{"compound": "SbPO₄ (antimony phosphate)", "system": "two-dimensional (2D) nanosheet", "method": "GLLB-SC", "hole mass (harmonic mean over directions) [m_e]": 1.397}
{"compound": "MgSbSe₃", "space_group": "R3̄", "method": "PBE+D3(BJ)", "hole mass (harmonic mean over directions) [m_e]": 0.905}
{"compound": "Hf₂ZrS₆", "space_group": "C2/m", "method": "GLLB-SC", "hole mass (harmonic mean over directions) [m_e]": 0.719}
{"compound": "Sn₃SSe₅", "space_group": "Cm", "system": "two-dimensional (2D) nanosheet, 1 ML", "method": "PBE+D3(BJ)", "hole mass (harmonic mean over directions) [m_e]": 0.408}
{"compound": "r-BN", "space_group": "R3m", "system": "sheet, 3 layers", "method": "PBEsol", "hole mass (harmonic mean over directions) [m_e]": 1.107}
{"compound": "Ge₂SnSiO₈", "space_group": "P1̄", "method": "PBE", "hole mass (harmonic mean over directions) [m_e]": 1.412, "shear modulus (Hill average) [GPa]": 122.8, "Young's modulus (Hill average) [GPa]": 308.2, "highest zone-centre vibration of the computed cell [cm⁻¹]": 792.4, "energy of mixing from GeSiO4 and GeSnO4 in the P21/c structure [meV/atom]": 37.07}
{"compound": "Al₂InGaSb₄", "space_group": "P4̄2m", "method": "PBEsol", "hole mass (harmonic mean over directions) [m_e]": 0.089, "shear modulus (Hill average) [GPa]": 26.79, "Young's modulus (Hill average) [GPa]": 68.28, "highest zone-centre vibration of the computed cell [cm⁻¹]": 315.4, "energy of mixing from Al3InSb4 and InGa3Sb4 in the P-43m structure [meV/atom]": 2.265, "Poisson's ratio (Hill average)": 0.275}
{"compound": "HfNI (hafnium nitride iodide)", "space_group": "R3̄m", "system": "two-dimensional (2D) nanosheet, N = 2 layers", "method": "r²SCAN", "hole mass (harmonic mean over directions) [m_e]": 0.439}
{"compound": "ordered Sn₀.₂Si₀.₇Ge₀.₁", "space_group": "Cm", "method": "LDA", "hole mass (harmonic mean over directions) [m_e]": 0.163}
{"compound": "Ga₃AsP₂O₁₂", "space_group": "C2", "method": "LDA", "remark": "doubtful", "hole mass (harmonic mean over directions) [m_e]": 3.501}
{"compound": "BaSrZrTiO₆", "space_group": "Pmmm", "method": "PBEsol", "remark": "doubtful", "hole mass (harmonic mean over directions) [m_e]": 1.286}
{"compound": "ordered Mg₀.₅Zn₀.₅Cl₂", "space_group": "C2/m", "method": "PBE+D3(BJ)", "remark": "doubtful", "hole mass (harmonic mean over directions) [m_e]": 1.335}